Simulation summary

| crystal | symmetry | system | measured | functional | remark | m_e* [mₑ] |
|---|---|---|---|---|---|---|
| rutile SnO2 | P42/mnm | -0.75% biaxial strain in the (001) plane | unstrained SnO2 (rutile, P42/mnm): electron mass 0.24 m_e | PBEsol | - | 0.17 |
| ZnTe | F-43m | -1% biaxial strain in the (110) plane | unstrained ZnTe (cubic (Td), F-43m): electron mass 0.12 m_e (single crystal) | PBEsol | - | 0.09 |
| defect chalcopyrite Ga2ZnS4 | I-4, no. 82 | - | - | PBEsol | - | 0.22 |
| zincblende BP | - | under 8 GPa pressure | BP (zincblende, F-43m) at ambient pressure: electron mass 0.67 m_e (300 K) | TPSS | - | 0.31 |
| zincblende BN | - | under biaxial strain of +1% in the (111) plane | - | PBEsol | - | 0.38 |
| AlN | - | under biaxial strain of -1.5% in the (0001) plane | - | PBEsol | - | 0.31 |
| MgTe | Cmc21 | - | - | LDA | - | 0.17 |
| B1 BaS | - | - | - | PBE+D3(BJ)+SOC | - | 0.43 |
| B1 SrSe | - | uniaxial strain ε = -0.75% along [001] | - | optB86b-vdW | doubtful | 0.38 |
| cristobalite-type BPO4 | I-4 | at 3 GPa | - | PBE+D3(BJ) | - | 0.64 |
| antifluorite Na2Se | - | under 0.5 GPa pressure | - | mBJ | - | 0.38 |
| 3C-SiC | F-43m | - | electron mass 0.31 m_e (zincblende) | PBE+D3(BJ) | - | 0.29 |
| rock-salt MgS | Fm-3m | - | - | LDA | - | 0.34 |
| AlBP2 | P-4m2, no. 115 | under 5 GPa pressure | - | PBE+D3(BJ) | - | 0.44 |
| LiF | Fm-3m | at 3 GPa | - | GLLB-SC | - | 0.92 |
| LuKS2 | R-3m, no. 166 | - | - | PBE | - | 0.54 |